Si6C5Ge [P1], neutral Ge-on-C antisite (site 1 of 5), 24-atom cell / DFT-PBE / N(E) within ~0.4 eV of EF 0.122 states/eV per atom
SnHfGe2 [R3m] / DFT-PBE (remark: doubtful: the average over energy may be far from the value at the Fermi level itself, and can even change the other way) / N(E) within ~0.4 eV of EF 0.285 states/eV per atom
ordered Hf0.5Ti0.5N [Pmmn] / RPBE / N(E) within ~0.4 eV of EF 0.336 states/eV per atom
HfMoN2 [P-6m2] / rSCAN / N(E) within ~0.4 eV of EF 0.526 states/eV per atom
Si4C3Ge [Amm2] / SCAN / N(E) within ~0.4 eV of EF 0.099 states/eV per atom
SbBN2 [P3m1], substitutional S on the N site (SN) (site 4 of 4), substituted fraction x = 1/16 / DFT (LDA) (remark: doubtful) / N(E) within ~0.4 eV of EF 0.132 states/eV per atom
MnFe2Ni9 [P2/m] / DFT-PBE / N(E) within ~0.4 eV of EF 0.807 states/eV per atom / spin polarisation of the electronic states near the Fermi level -38.86 % / maximum atom-resolved spin moment 3.272 μ_B
(100) IrPtGe2 surface [Pmn21], 7.4-Å-thick slab / rev-vdW-DF2 / N(E) within ~0.4 eV of EF 0.513 states/eV per atom
Zr2CS MAX phase [P63/mmc], neutral S vacancy, 32-atom cell / DFT (LDA) / N(E) within ~0.4 eV of EF 0.283 states/eV per atom
ZrN [P63/mmc], substitutional P on the N site (PN), P doping level: 25% / DFT-PBEsol / N(E) within ~0.4 eV of EF 0.238 states/eV per atom
SnPtSSe3 [P3m1], substitutional Sb on the Se site (SbSe) (site 1 of 3), substituted fraction x = 1/12 / r2SCAN+D3(BJ)-ATM / N(E) within ~0.4 eV of EF 0.237 states/eV per atom
Mg4Ag5Cd [P4/mmm], In substituting for Mg (site 1 of 2), 6.25% In / DFT-r2SCAN / N(E) within ~0.4 eV of EF 0.239 states/eV per atom